Calculated properties

Q: What does r2SCAN meta-GGA give for the Si–O complex (Si_Hf–O_i) in ordered Hf0.5Zr0.5O2 [Pc] (polar orthorhombic phase, alternating Hf and Zr (001) planes, +2 charge state, 4-fold coordinated O site, C1 symmetry)?
A: The average distance between the defect Si atom and 3 neighboring O atoms is 1.643 Å, the shortest O–O bond length at the defect is 1.464 Å, the bond length O–O, 2nd shortest at the defect is 1.471 Å and the net spin magnetic moment is 0 μ_B.

Q: What does r2SCAN meta-GGA give for the Si–O complex (Si_Hf–O_i) in orthorhombic hafnium oxide (HfO2) [Pca21] (C1-symmetric defect at the 3-fold O site, q = +2)?
A: The average distance between the defect Si atom and 3 neighboring O atoms is 1.674 Å, the bond length O–O, 2nd shortest at the defect is 1.485 Å, the shortest O–O bond length at the defect is 1.462 Å and the net spin magnetic moment is 0 μ_B.